When the (11-1) β-Cu2P2O7 surface [C2/m, monoclinic] (O termination above O) is calculated with r2SCAN meta-GGA, the empty surface states below conduction bottom is 0.70 eV and the tensile surface stress averaged over directions is 1.9 N/m. We ran r2SCAN+U on the (0001) ilmenite NiTiO3 surface [R-3, rhombohedral] (Ni termination above 3 O) and found that its empty surface states below conduction bottom is 0.56 eV and its tensile surface stress averaged over directions is -1.8 N/m. When the (110) orthorhombic Ag3NbSe2S2 surface [Cmm2, orthorhombic] (a half layer of Ag termination above Se) is calculated with r2SCAN+rVV10, the empty surface states below conduction bottom is 0.30 eV and the tensile surface stress averaged over directions is 0.1 N/m. We ran r2SCAN meta-GGA on the (110) cubic antiperovskite Ca3PbO surface (a half layer of Ca termination above CaPbO) and found that its empty surface states below conduction bottom is 0.15 eV and its tensile surface stress averaged over directions is 0.2 N/m. We ran r2SCAN meta-GGA on the (101) tetragonal Ba3Fe2O5Te surface [P4/mmm, tetragonal] (a half layer of BaTe termination above O) and found that its empty surface states below conduction bottom is 0.23 eV and its tensile surface stress averaged over directions is -1.0 N/m. When the (0001) delafossite LuAgO2 surface (a half layer of Ag termination above O) is calculated with r2SCAN meta-GGA, the empty surface states below conduction bottom is 1.17 eV and the tensile surface stress averaged over directions is 0.4 N/m. When the (110) surface of CaScO(BO3) [Pnma] (ending in half a plane of O over O) is calculated with r2SCAN meta-GGA, the empty surface states below conduction bottom is 0.35 eV and the tensile surface stress averaged over directions is 0.4 N/m. When the (110) monoclinic RbMnP2O7 surface [P21/c, monoclinic] (O termination above a half layer of Rb2O2 and Rb) is calculated with r2SCAN+U, the empty surface states below conduction bottom is 0.58 eV and the tensile surface stress averaged over directions is 1.7 N/m. When the (061) orthorhombic CdC10N2H8I2 surface [Cmmm, orthorhombic] (2 H (out of CdC2N2H4) termination above 2 H, a half layer of C8I2, CdC2N2H2 (out of CdC2N2H4) and 2 H) is calculated with r2SCAN+rVV10, the empty surface states below conduction bottom is 0.12 eV and the tensile surface stress averaged over directions is -0.1 N/m. When the (01-11) hexagonal Gd2O3 surface (O termination above Gd) is calculated with r2SCAN meta-GGA, the empty surface states below conduction bottom is 0.21 eV and the tensile surface stress averaged over directions is 2.0 N/m. We ran r2SCAN+U on the (011) surface of FeB2O4 [P-1] (ending in B over 2 O) and found that its empty surface states below conduction bottom is 0.12 eV and its tensile surface stress averaged over directions is 1.3 N/m. When the (010) surface of C10H12Br4N2Pb [C2/m] (ending in 2 H over 2 C, C2H2, 2 C and N2H2Br2) is calculated with r2SCAN+rVV10, the empty surface states below conduction bottom is 0.19 eV and the tensile surface stress averaged over directions is 0.3 N/m. When the (001) orthorhombic La2Zn2O5 surface [Pnma, orthorhombic] (2 O termination above 2 O, O and Zn) is calculated with r2SCAN meta-GGA, the empty surface states below conduction bottom is 0.32 eV and the tensile surface stress averaged over directions is -0.1 N/m. We ran r2SCAN meta-GGA on the (0001) hexagonal NaNbS2 surface [P63/mmc, hexagonal] (a half layer of Na termination above S) (remark: The ionisation energy lies outside the usual range, so it may be wrong) and found that its empty surface states below conduction bottom is 0.78 eV and its tensile surface stress averaged over directions is 0.3 N/m. We ran r2SCAN meta-GGA on the (0001) rhombohedral Ba3Sc4O9 surface [R-3, rhombohedral] (Sc termination above 3 O) and found that its empty surface states below conduction bottom is 2.49 eV and its tensile surface stress averaged over directions is -2.7 N/m. When the (100) tetragonal In2AlP3 surface [I-4m2, tetragonal] (In2AlP3 termination above In2AlP3) is calculated with r2SCAN meta-GGA, the empty surface states below conduction bottom is 0.34 eV and the tensile surface stress averaged over directions is 0.5 N/m. We ran r2SCAN meta-GGA on the (001) monoclinic LiPrO2 surface [P21/c, monoclinic] (O termination above LiPrO) (remark: 4f levels left out) and found that its empty surface states below conduction bottom is 0.31 eV and its tensile surface stress averaged over directions is 0.3 N/m. When the (11-1) surface of Sr3Ta2O8 [C2/c] (ending in Sr (out of SrO) over O (out of SrO) and O) is calculated with r2SCAN meta-GGA, the empty surface states below conduction bottom is 0.35 eV and the tensile surface stress averaged over directions is 1.1 N/m. When the (01-1) triclinic Co2B2O5 surface [P-1, triclinic] (O termination above Co) is calculated with r2SCAN+U, the empty surface states below conduction bottom is 0.16 eV and the tensile surface stress averaged over directions is 1.9 N/m. We ran r2SCAN meta-GGA on the (001) triclinic Pd3(AsO4)2 surface [P-1, triclinic] (O termination above PdO) and found that its empty surface states below conduction bottom is 0.33 eV and its tensile surface stress averaged over directions is 0.0 N/m. When the (110) tetragonal Al2TeSe2 surface [I41md, tetragonal] (a half layer of Se termination above Al) is calculated with r2SCAN+rVV10, the empty surface states below conduction bottom is 0.17 eV and the tensile surface stress averaged over directions is -0.1 N/m. We ran r2SCAN+U on the (001) monoclinic Co(BF4)F surface [C2/c, monoclinic] (a half layer of Co termination above F) and found that its empty surface states below conduction bottom is 0.10 eV and its tensile surface stress averaged over directions is 0.3 N/m. When the (0001) trigonal CaMg2N2 surface [P-3m1, trigonal] (Mg termination above N) is calculated with r2SCAN meta-GGA, the empty surface states below conduction bottom is 1.26 eV and the tensile surface stress averaged over directions is 3.2 N/m. We ran r2SCAN meta-GGA on the (001) monoclinic Bi2WO6 surface [C2/m, monoclinic] (Bi termination above O) and found that its empty surface states below conduction bottom is 0.15 eV and its tensile surface stress averaged over directions is 0.7 N/m.